Computed values

A surface Mo atom (bonded to 10 Mo, and to O of the adsorbate; 0.1 Å above the adsorbate-free surface's top heavy atom; one of 3 alike) beside reacted CO2 (split into O (on Mo) and CO (on Mo)) on clean (110) surface of molybdenum (θ = 0.89 nm⁻²) was studied in r2SCAN+rVV10 (remark: other products may be lower), where its shortest Mo–Mo bond length equals 2.67 Å, its length of the longest molybdenum–molybdenum bond equals 3.16 Å and its length of the Mo-O bond to the adsorbed species equals 2.03 Å.